With HSE06 on r²SCAN+rVV10 geometries, we obtain for a vdW bilayer of GaS with zero twist angle and AbbA BccB stacking (P⊥ = 8 GPa, sites bottom → top, anions uppercase) (remark: not checked against measurements) a computed VBM–CBM gap of 2.35 eV.